Q: What does r2SCAN give for AuVS2 [P63/mmc]?
A: The modulus of rigidity is 50.7 GPa, the Young's modulus is 127 GPa, the Poisson's ratio is 0.25, the mass density is 7.55 g/cm3, the inverse volume compressibility is 68.3 GPa and the universal anisotropy index A^U is 2.2.